Simulation summary

Task: estimate the r2SCAN result for Li$_{2}$PdAu (space group Fm-3m, No. 225).
Answer: ρ$_{calc}$ 9.70 g/cm³, energy above the lowest-energy combination of other phases 11 meV per atom, cohesive energy of the solid 3.16 eV per atom and D(E$_{F}$) 0.22 per eV per atom

Task: estimate the r2SCAN result for SrCaPb (space group P63/mmc).
Answer: ρ$_{calc}$ 5.41 g/cm³, energy above the lowest-energy combination of other phases 66 meV per atom, cohesive energy of the solid 2.93 eV per atom and D(E$_{F}$) 0.08 per eV per atom

Task: estimate the r2SCAN result for NaAu$_{4}$In$_{4}$ (space group I422, No. 97).
Answer: ρ$_{calc}$ 9.11 g/cm³, energy above the lowest-energy combination of other phases 92 meV per atom, cohesive energy of the solid 2.95 eV per atom and D(E$_{F}$) 0.22 per eV per atom

Task: estimate the PBE result for O3-NaTiS2 (space group R-3m).
Answer: ρ$_{calc}$ 3.05 g/cm³, energy above the lowest-energy combination of other phases -29 meV per atom, cohesive energy of the solid 4.49 eV per atom and D(E$_{F}$) 0.50 per eV per atom

Q: What does r2SCAN give for Be2BrF3 (space group Ama2)?
A: The ρ$_{calc}$ is 2.66 g/cm³, the energy above the lowest-energy combination of other phases is 26 meV per atom and the cohesive energy of the solid is 4.82 eV per atom.

Q: What does r2SCAN give for Ni3CdN (space group Pm-3m)?
A: The ρ$_{calc}$ is 9.03 g/cm³, the energy above the lowest-energy combination of other phases is -88 meV per atom, the cohesive energy of the solid is 4.06 eV per atom and the D(E$_{F}$) is 0.50 per eV per atom.

Q: What does r2SCAN give for Zr$_{2}$TiN$_{3}$ (space group Immm, No. 71)?
A: The ρ$_{calc}$ is 6.68 g/cm³ and the D(E$_{F}$) is 0.383 per eV per atom.

Q: What does LDA give for KTlBr$_{2}$ (space group P4/mmm, No. 123)?
A: The ρ$_{calc}$ is 5.96 g/cm³.

Q: What does r2SCAN give for Ba$_{2}$Sn$_{2}$TeS$_{3}$ (space group P1, No. 1)?
A: The ρ$_{calc}$ is 4.97 g/cm³, the energy above the lowest-energy combination of other phases is -4 meV per atom and the cohesive energy of the solid is 4.15 eV per atom.

Task: estimate the r2SCAN result for BaCd2Sn2 (space group I4/mmm).
Answer: ρ$_{calc}$ 6.76 g/cm³, energy above the lowest-energy combination of other phases 45 meV per atom, cohesive energy of the solid 2.57 eV per atom and D(E$_{F}$) 0.41 per eV per atom

Task: estimate the r2SCAN result for K2TeO3 (space group P-3).
Answer: ρ$_{calc}$ 3.49 g/cm³, energy above the lowest-energy combination of other phases -104 meV per atom and cohesive energy of the solid 3.72 eV per atom

In the lab, BiSCl (Pnma) shows a density of 6.04 g/cm³ (298 K, X-ray).
Q: What does rev-vdW-DF2 give for demicheleite-(Cl) (BiSCl) (space group Pnma, No. 62)?
A: The ρ$_{calc}$ is 5.92 g/cm³ and the energy above the lowest-energy combination of other phases is -35 meV per atom.